rhombohedral VSr₃AsO₈ (R3m)
functional: PBE0
remark: doubtful: it includes the strain energy of another functional's geometry
excess enthalpy over a mechanical mixture of R3̄m Sr₃V₂O₈ and R3̄m Sr₃As₂O₈: -0.269 meV/atom